Calculated properties

Within r²SCAN+rVV10, a Pca2_1 ZrO₂ (101) slab in vacuum (6 cation layers) (polar axis along c, 3 H₂O adsorbed on each surface and 1 H⁺ transferred from the positive to the negative surface per 37 Å² cell) (remark: not checked against measurements) is found to have a d_avg(H₂O–cation) for 1-coordinate H₂O at the negative polar surface of 2.39 Å and a mean atoms-in-molecules (AIM) charge of H₂O linked to 1 cation on the negatively poled face of 0.00 e.